Simulation summary

| compound | symmetry | theory | elastic constant C11 [GPa] | elastic constant C12 [GPa] | elastic constant C13 [GPa] | elastic constant C33 [GPa] | elastic constant C44 [GPa] |
|---|---|---|---|---|---|---|---|
| TiVC | I4̄2d, #122 | MACE-MPA-0 (machine-learned potential) | 402.9 | 117.2 | 157.7 | 407.5 | 101.9 |
| Cs3GaF6 | R-3 | PET-MAD-S 1.6 (machine-learned potential) | 45.56 | 34.32 | 29.71 | 47.82 | 10.23 |
| BaAlP₂O₈ | P3̄m1, #164 | MACE-MPA-0 (machine-learned potential) | 115.8 | 113.4 | 38.53 | 72.61 | -25.17 |
| RhIn4 | P4/mmm | PET-MAD-S 1.6 (machine-learned potential) | 94.04 | 46.24 | 51.13 | 166.1 | 0.30 |
| LaBiO₄ | I4₁/a, #88 | SevenNet-0 (machine-learned potential) | 155.2 | 104.2 | 62.74 | 126.2 | 10.99 |
| Sc₂CuGa₂ | P4/mbm, #127 | PET-OMat-S (machine-learned potential) | 88.52 | 101.8 | 53.50 | 143.4 | 63.37 |
| magnesium monosulfide | P4₂/mnm, #136 | SOGGA | 46.19 | 54.04 | 50.26 | 94.97 | 15.21 |
| Ba₂PtAl | R3m, #160 | PET-MAD-S 1.6 (machine-learned potential) | 49.57 | 25.59 | 4.09 | 23.82 | -0.51 |